Simulation summary

r2SCAN + Landauer transport run on (20-21)[1-210] symmetric tilt grain boundary of hcp Zr (remark: this method missed its lab check) finished: AR = 1.82 fΩ m², mean electron reflectivity = 47.0 %, G/A (Landauer) = 0.2588 ×10¹⁵ S/m²
PBEsol + Landauer transport run on Σ17 (223)[1-10] symmetric tilt grain boundary in bcc Ta (remark: the same calculation in r2SCAN missed its lab check; may depend on the cell's size) finished: AR = 0.572 fΩ m², mean electron reflectivity = 50.3 %, G/A (Landauer) = 0.8793 ×10¹⁵ S/m²
LAK + Landauer transport run on the Al-terminated θ-CuAl2(110) / 8.2 C atoms per nm² / Al2-terminated θ-CuAl2(110) junction, listed from the bottom up, close-packed rows parallel (remark: the same calculation in r2SCAN missed its lab check on sharp joins of pure metals; an idealized interface; a lower structure may exist) finished: AR = 2.96 fΩ m², mean electron reflectivity = 72.2 %, G/A (Landauer) = 0.2441 ×10¹⁵ S/m²
r2SCAN + Landauer transport run on Σ3 (111)[1-10] symmetric tilt grain boundary in CsCl-type NiAl (remark: this method missed its lab check on pure metals' clean boundaries) finished: AR = 0.700 fΩ m², mean electron reflectivity = 43.1 %, G/A (Landauer) = 0.6146 ×10¹⁵ S/m²